Computed values

Pt7 S8 Sn8 Tc1 in #1; r2SCANh; energy of formation -0.6 eV per atom